r²SCAN predicts that Fr(O₂)₄ (space group Immm) has a Vzz(Fr) of 11.3 ×10²¹ V/m² and an EFG asymmetry (Fr) of 0.45.
r²SCAN predicts that Cd₂Os(CN)₆ (cadmium hexacyanoosmate(II)) (space group P-31m) has an energy separation ΔE to the next valence band of 0.00 eV.